{"formula": "Ga4TiO8", "sg": "C2/m", "case": "(7 1 -1) surface plane, Ga4TiO8 termination above Ga4TiO8", "xc": "DFT (r2SCAN)", "Ti surface-atom displacement along the outward normal, referenced to the slab center [angstrom]": -0.34}
{"formula": "hexagonal Ge2Sb2Te5", "sg": "P-3m1", "case": "(0001) surface, ending in Te over Ge", "xc": "r2SCAN+rVV10", "Te surface-atom displacement along the outward normal, referenced to the slab center [angstrom]": 0.03}
{"formula": "CaBi2O4", "sg": "C2/c", "case": "(11-1) surface, ending in O over Bi, BiO, 2 O, O and Bi", "xc": "DFT (r2SCAN)", "O surface-atom displacement along the outward normal, referenced to the slab center [angstrom]": -0.17}
{"formula": "Ba4Sr8Ca", "sg": "R-3m", "case": "(10-11) surface, ending in Sr over Ba, Sr, Sr, Ba, Sr and Ca", "xc": "DFT (r2SCAN)", "Sr surface-atom displacement along the outward normal, referenced to the slab center [angstrom]": -0.11}
{"formula": "CuSbS3", "sg": "R-3", "case": "(01-12) surface, ending in S over Sb", "xc": "r2SCAN+rVV10", "S surface-atom displacement along the outward normal, referenced to the slab center [angstrom]": -0.16}
{"formula": "NiPt", "sg": "I41/amd", "case": "(1 0 1) surface plane, Ni termination above Pt", "xc": "DFT (r2SCAN)", "Ni surface-atom displacement along the outward normal, referenced to the slab center [angstrom]": -0.19}
{"formula": "Mo9Se11", "sg": "Cmcm", "case": "(110) surface, ending in Se (out of MoSe3) over Se, 2 Mo, MoSe2 (out of MoSe3) and Mo", "xc": "DFT (r2SCAN)", "Se surface-atom displacement along the outward normal, referenced to the slab center [angstrom]": -0.03}
{"formula": "Ba2CoO4", "sg": "Pnma", "case": "(1 0 0) surface plane, O (out of BaO) termination above Ba (out of BaO) and Ba", "xc": "r2SCAN+U", "O surface-atom displacement along the outward normal, referenced to the slab center [angstrom]": -0.39}
{"formula": "Ba4RhO6", "sg": "R-3c", "case": "(02-21) surface plane, a half layer of Ba2Rh termination above O", "xc": "DFT (r2SCAN)", "Rh surface-atom displacement along the outward normal, referenced to the slab center [angstrom]": -0.49}
{"formula": "Mg5In5Ga2", "sg": "C2/m", "case": "(3 1 -3) surface plane, Mg5In5Ga2 termination above Mg5In5Ga2", "xc": "DFT (r2SCAN)", "Mg surface-atom displacement along the outward normal, referenced to the slab center [angstrom]": -0.06, "Ga surface-atom displacement along the outward normal, referenced to the slab center [angstrom]": -0.19}
{"formula": "Hf6C5O", "sg": "C2/m", "case": "(1 3 1) surface plane, Hf6C5O termination above Hf6C5O", "xc": "DFT (r2SCAN)", "C surface-atom displacement along the outward normal, referenced to the slab center [angstrom]": -0.01, "O surface-atom displacement along the outward normal, referenced to the slab center [angstrom]": -0.05}
{"formula": "alpha-NaFeO2-type SrHfN2", "case": "(21-34) surface plane, SrHfN2 termination above SrHfN2", "xc": "DFT (r2SCAN)", "N surface-atom displacement along the outward normal, referenced to the slab center [angstrom]": -0.10, "Sr surface-atom displacement along the outward normal, referenced to the slab center [angstrom]": 0.29, "Hf surface-atom displacement along the outward normal, referenced to the slab center [angstrom]": -0.31}
{"formula": "Mg2Ga5", "sg": "I4/mmm", "case": "(1 0 0) surface plane, MgGa termination above 3 Ga", "xc": "DFT (r2SCAN)", "Mg surface-atom displacement along the outward normal, referenced to the slab center [angstrom]": -0.08, "Ga surface-atom displacement along the outward normal, referenced to the slab center [angstrom]": -0.27}
{"formula": "KPb2Br5", "sg": "I4/mcm", "case": "(0 0 1) surface plane, a half layer of K termination above 2 Br", "xc": "r2SCAN+rVV10", "K surface-atom displacement along the outward normal, referenced to the slab center [angstrom]": -0.44}
{"formula": "kyanite (Al2SiO5)", "sg": "P-1", "case": "(001) surface, ending in 2 O over Al and O", "xc": "DFT (r2SCAN)", "O surface-atom displacement along the outward normal, referenced to the slab center [angstrom]": 0.00}
{"formula": "Hf5S8", "sg": "C2/m", "case": "(2 0 -1) surface plane, a half layer of Hf termination above 4 S", "xc": "DFT (r2SCAN)", "Hf surface-atom displacement along the outward normal, referenced to the slab center [angstrom]": -0.44}
{"formula": "MnGaAl", "sg": "P42/mmc", "case": "(1 0 0) surface plane, a half layer of GaAl termination above Mn2GaAl", "xc": "DFT (r2SCAN)", "Ga surface-atom displacement along the outward normal, referenced to the slab center [angstrom]": 0.00, "Al surface-atom displacement along the outward normal, referenced to the slab center [angstrom]": 0.01}
{"formula": "Pt3Ge", "sg": "C2/m", "case": "(110) surface, ending in Pt2Ge over Pt", "xc": "DFT (r2SCAN)", "Pt surface-atom displacement along the outward normal, referenced to the slab center [angstrom]": -0.14, "Ge surface-atom displacement along the outward normal, referenced to the slab center [angstrom]": -0.01}
{"formula": "LaPd2In", "sg": "P63/mmc", "case": "(10-12) surface plane, Pd termination above LaPd", "xc": "DFT (r2SCAN)", "Pd surface-atom displacement along the outward normal, referenced to the slab center [angstrom]": -0.26}
{"formula": "Ta3Pd2", "sg": "I4/mmm", "case": "(0 0 1) surface plane, Pd termination above Ta", "xc": "DFT (r2SCAN)", "Pd surface-atom displacement along the outward normal, referenced to the slab center [angstrom]": -0.03}
{"formula": "YCo2B2", "sg": "I4/mmm", "case": "(1 0 3) surface plane, Co termination above B", "xc": "DFT (r2SCAN)", "Co surface-atom displacement along the outward normal, referenced to the slab center [angstrom]": -0.17}
{"formula": "Sr2ScAlSe5", "sg": "Cmc21", "case": "(0 1 0) surface plane, a half layer of Se termination above Se", "xc": "r2SCAN+rVV10", "Se surface-atom displacement along the outward normal, referenced to the slab center [angstrom]": -0.02}
{"formula": "BaZn13", "sg": "Fm-3c", "case": "(1 0 0) surface plane, a half layer of Ba termination above 2 Zn", "xc": "DFT (r2SCAN)", "Ba surface-atom displacement along the outward normal, referenced to the slab center [angstrom]": 0.02}
{"formula": "C9H6CoN6O2", "sg": "C2/m", "case": "(4 0 -1) surface plane, N (out of C2H4N) termination above 3 N (out of C2N3), 2 C (out of C2N3), H2N, N, 2 O, C, C2H4 (out of C2H4N) and 2 C", "xc": "r2SCAN+rVV10", "N surface-atom displacement along the outward normal, referenced to the slab center [angstrom]": -0.19}
{"formula": "Sr3Al2Si2", "sg": "Immm", "case": "(0 1 3) surface plane, Sr termination above Al", "xc": "DFT (r2SCAN)", "Sr surface-atom displacement along the outward normal, referenced to the slab center [angstrom]": -0.24}
{"formula": "K2HfF6 (potassium hexafluorohafnate)", "sg": "Fm-3m", "case": "(1 1 0) surface plane, 2 F termination above K2HfF2", "xc": "DFT (r2SCAN)", "F surface-atom displacement along the outward normal, referenced to the slab center [angstrom]": -0.13}
{"formula": "Sr2LaMg9", "sg": "R-3m", "case": "(01-12) surface plane, 3 Mg termination above Sr", "xc": "DFT (r2SCAN)", "Mg surface-atom displacement along the outward normal, referenced to the slab center [angstrom]": -0.17}
{"formula": "Sr3Te2S", "sg": "P-3m1", "case": "(10-12) surface plane, Sr3Te2S termination above Sr3Te2S", "xc": "r2SCAN+rVV10", "Te surface-atom displacement along the outward normal, referenced to the slab center [angstrom]": 0.15, "S surface-atom displacement along the outward normal, referenced to the slab center [angstrom]": -0.18}
{"formula": "Cs3HgCl5", "sg": "Pnma", "case": "(0 0 1) surface plane, Cl termination above Cl and 2 Cs", "xc": "r2SCAN+rVV10", "Cl surface-atom displacement along the outward normal, referenced to the slab center [angstrom]": -0.07}
{"formula": "A15 Mo3Pt", "sg": "Pm-3n", "case": "(1 1 0) surface plane, a half layer of Mo termination above Mo and Pt", "xc": "DFT (r2SCAN)", "Mo surface-atom displacement along the outward normal, referenced to the slab center [angstrom]": -0.31}
{"formula": "fluorite-type PtIn2", "case": "(1 1 0) surface plane, PtIn2 termination above PtIn2", "xc": "DFT (r2SCAN)", "Pt surface-atom displacement along the outward normal, referenced to the slab center [angstrom]": -0.11, "In surface-atom displacement along the outward normal, referenced to the slab center [angstrom]": 0.06}
{"formula": "Pt5AlP", "sg": "P4/mmm", "case": "(0 0 1) surface plane, a half layer of P termination above 2 Pt", "xc": "DFT (r2SCAN)", "P surface-atom displacement along the outward normal, referenced to the slab center [angstrom]": -0.29}